Simulation summary

Within harmonic phonons in HSE06 (as a correction to r2SCAN's), Li2BaHfS4 [I-42m] is found to have a HSE06 frequency of the softest zone-centre optic mode (negative when imaginary) of 83 cm-1, a HSE06 highest zone-center phonon frequency without the non-analytical correction of 372 cm-1, a HSE06 frequency of the lowest cell-doubling zone-boundary mode (imaginary modes shown as negative) of 52 cm-1, a HSE06 most negative phonon frequency (0 if no imaginary modes) of 0 cm-1, a maximum phonon frequency (HSE06) of 412 cm-1 and an average phonon frequency (HSE06) of 200 cm-1.

Within harmonic phonons in HSE06 (with PBEsol+U's Born charges), pyrochlore Lu2V2O7 [Fd-3m] is found to have a HSE06 frequency of the softest zone-centre optic mode (negative when imaginary) of 29 cm-1, a HSE06 highest zone-center phonon frequency without the non-analytical correction of 790 cm-1, a HSE06 frequency of the lowest cell-doubling zone-boundary mode (imaginary modes shown as negative) of 29 cm-1, a HSE06 most negative phonon frequency (0 if no imaginary modes) of 0 cm-1, a maximum phonon frequency (HSE06) of 814 cm-1 and an average phonon frequency (HSE06) of 338 cm-1.